According to DFT-LDA, Ni2MnPt6Fe3 (C2/m, #12) (remark: not the ground state; doubtful: it includes the strain energy of another functional's geometry) has an energy of mixing from FePt2Ni and FePt2Mn in the P4/mmm structure of 4.305 meV/atom.